Simulation summary

formula & symmetry & case & method & remark & result \\
\hline
SnIn2Zr5 & No. 140 & - & r2SCAN & - & electronic density of states near the Fermi level (within about 0.4 eV) 1.065 states/eV per atom \\
antiperovskite PbYb3O & - & - & HSE06 & - & electronic density of states near the Fermi level (within about 0.4 eV) 0.043 states/eV per atom \\
layered perovskite Sr2RuO4 & I4/mmm & - & BLYP & - & electronic density of states near the Fermi level (within about 0.4 eV) 0.479 states/eV per atom \\
NiFe2Hf3 & No. 123 & - & PBEsol & - & electronic density of states near the Fermi level (within about 0.4 eV) 0.784 states/eV per atom \\
RhPO5 & C2/c & neutral Rh vacancy, 28-atom cell & r2SCAN & - & electronic density of states near the Fermi level (within about 0.4 eV) 0.300 states/eV per atom; spin polarisation in the vicinity of the Fermi level -63.46 %; total spin moment per cell 3 μB; largest on-site spin moment 0.878 μB \\
AlPt3Y2Si4 & No. 115 & neutral nitrogen interstitial defect (N_i), calculated in a cell of 30 atoms & r²SCAN+SOC & - & electronic density of states near the Fermi level (within about 0.4 eV) 0.292 states/eV per atom \\
NbZr3Si4C8 & No. 6 & neutral zirconium on the silicon site (Zr_Si) (site 4 of 4), calculated in a cell of 32 atoms & PBEsol & doubtful: the average over energy may be far from the value at the Fermi level itself, and can even change the other way & electronic density of states near the Fermi level (within about 0.4 eV) 0.242 states/eV per atom \\
Al2Cu3Ag2 & No. 160 & neutral copper-site vacancy (V_Cu) (next to 6 Al and 6 Cu), calculated in a cell of 28 atoms & r²SCAN+D3(BJ)-ATM & - & electronic density of states near the Fermi level (within about 0.4 eV) 0.295 states/eV per atom \\
La2Cu2O5 & Pbam & Zr substituting for Cu, 1 in 8 & r²SCAN+SOC & - & electronic density of states near the Fermi level (within about 0.4 eV) 0.205 states/eV per atom \\
Fe11Si5 & No. 221 & - & AM05 & - & electronic density of states near the Fermi level (within about 0.4 eV) 0.836 states/eV per atom; spin polarisation in the vicinity of the Fermi level 29.94 %; largest on-site spin moment 2.571 μB \\
CdLiRbCsF6 & No. 216 & - & WC & - & electronic density of states near the Fermi level (within about 0.4 eV) 0.806 states/eV per atom \\
AlMg5Ca6 & No. 71 & - & HSE06 & - & electronic density of states near the Fermi level (within about 0.4 eV) 0.596 states/eV per atom \\